[r²SCAN with HSE06's shift] non-crystalline Hf₀.₄₈Ta₀.₂₇Mg₀.₂₅O₁.₈₈₅ (remark: a learned potential made the glass): calculated Tauc band gap = 5.14 eV, optical constant n at 633 nm = 2.040
[DFT-r2SCAN] non-crystalline B–C–H (15 at.% B, 39 at.% C and 46 at.% H, density 2.179 g/cm³) (remark: a learned potential made the glass): total dielectric constant (electronic + ionic) = 6.71
[r²SCAN with HSE06's shift] non-crystalline Al₀.₈₂Y₀.₁₈O₁.₅ (remark: a learned potential made the glass): calculated Tauc band gap = 5.72 eV, optical constant n at 633 nm = 1.735
[a learned potential] amorphous As41Ge18Te34.4S6.6: ρ_mass = 4.902 g/cm³, atomic density (N) = 32.86 atoms/nm³, mean coordination number (MCN) = 2.827
[r²SCAN+rVV10] amorphous As22Ga13Ag9Se56 (remark: a learned potential made the glass): mass density ρm = 4.970 g/cm³, Young modulus = 24.5 GPa, average CN = 3.05, mean bond length = 2.489 angstrom, formation energy = -0.212 eV atom⁻¹
[a learned potential] non-crystalline Si₀.₆₃Al₀.₃₇O₁.₈₁₅: ρ_mass = 2.374 g/cm³, atomic density (N) = 70.97 atoms/nm³, average cation coordination number = 4.065
[r²SCAN+rVV10] amorphous Ta74Si14Ge12 oxide (remark: a learned potential made the glass): mass density ρm = 6.407 g/cm³, Young modulus = 80.2 GPa, average cation coordination number = 5.15, mean bond length = 1.889 angstrom, formation energy = -2.87 eV atom⁻¹
[DFT-r2SCAN] non-crystalline SiHfZrOxNy (Si:Hf:Zr = 40:35:25, O:N = 53:47) (remark: a learned potential made the glass): total dielectric constant (electronic + ionic) = 16.5